| crystal | symmetry | case | functional | remark | result |
|---|---|---|---|---|---|
| In3GaAs4 | P-4m2 | Sn substituting for In (site 3 of 3), 1 in 12 | PBEsol | doubtful | substitution energy E_sub 0.67 eV |
| In2TeSe | R-3m | - | rVV10 | - | density of electronic states g(E) within roughly 0.4 eV on either side of the Fermi level 0.486 states/eV per atom |
| MgY8S4(101) slab | I4/m | 11.0 Å thick film | PBEsol | - | average nearest-neighbour interatomic distance 2.687 Å; geometric slab thickness excluding atomic radii 9.930 Å; shortest interatomic distance 2.595 Å |
| Cd2STe | I-42d | - | PBEsol | - | shear modulus (VRH average) 15.55 GPa; Young's modulus (Voigt–Reuss–Hill average) 42.32 GPa; second-order elastic constant C11 62.60 GPa; second-order elastic constant C12 44.07 GPa; second-order elastic constant C13 44.65 GPa; second-order elastic constant C33 62.35 GPa |
| BaMgAu2Ga | I-4m2 | Cd_Au defect, substitution level 1/10 | r2SCAN | - | density of electronic states g(E) within roughly 0.4 eV on either side of the Fermi level 0.529 states/eV per atom |
| VNi6Si | P4/mmm | Pt substituting for Ni (next to 8 Ni and 4 Si), 16.7% Pt | r2SCAN | doubtful: the average over energy may be far from the value at the Fermi level itself, and can even change the other way | density of electronic states g(E) within roughly 0.4 eV on either side of the Fermi level 0.830 states/eV per atom |
| TaMoS3Se | P-3m1 | neutral V_Mo defect, 36-atom supercell | r2SCAN | - | density of electronic states g(E) within roughly 0.4 eV on either side of the Fermi level 0.360 states/eV per atom |
| Y2PtSi3 | P6/mmm | Ge substituting for Si, 1 in 12 | HISS+SOC | - | density of electronic states g(E) within roughly 0.4 eV on either side of the Fermi level 0.247 states/eV per atom |
| SrCaTi2O6 | Pmc21 | P substituting for O (site 4 of 4), 1 in 24 | HSE06 | - | calculated largest Eg near the Fermi energy 1.553 eV; calculated ε(lowest unoccupied) − ε(highest occupied) 1.553 eV; net spin magnetization integrated over the cell 1 μ_B; maximum atom-resolved spin moment 0.449 μ_B |
| Zr2NiAl8 | P4/mmm | neutral V_Al defect (site 2 of 3), relative to the pure elements, supercell of 33 atoms | HSE06 | doubtful: it includes the strain energy of another functional's geometry | energy of formation 1.25 eV |
| Ti4NiGe3 | I4/mcm | (100) surface, 9.7 Å film | r2SCAN | - | density of electronic states g(E) within roughly 0.2 eV on either side of the Fermi level 0.735 states/eV per atom; spin polarization near the Fermi level -4.16 %; maximum atom-resolved spin moment 0.869 μ_B |
| CrPt2Au | P4/mmm | Cu substituting for Pt, 1 in 16 | BEEF-vdW | doubtful: it includes the strain energy of another functional's geometry | substitution energy E_sub 0.24 eV |